Task: estimate the PBEsol+DMFT result for Ni4Zn (space group I4/m).
Answer: largest lasting moment of a d shell in the paramagnet 0.218 μB, largest instantaneous moment of a d shell 0.997 μB and mass enhancement of the quasiparticles 2.014

Task: estimate the PBEsol+DMFT result for aluminum at the germanium position in Cr4InGeC2 (space group P-6m2) (1-in-4 replacement).
Answer: largest lasting moment of a d shell in the paramagnet 0.624 μB and largest instantaneous moment of a d shell 2.064 μB